{"formula": "the reaction CH3OH* → CH2OH* + H* on Mo(110) precovered with 10.7 O per nm²", "case": "1.12 nm² cell", "xc": "harmonic transition-state theory on r2SCAN+rVV10//rev-vdW-DF2", "remark": "the same calculation in rev-vdW-DF2 missed its lab check on clean surfaces' barriers; the layer rearranges into a lower form than its reference; the layer has a lower arrangement that the search missed", "log10 of the reverse rate constant in s⁻¹ at 300 °C, per site at unit coverages": 3.6}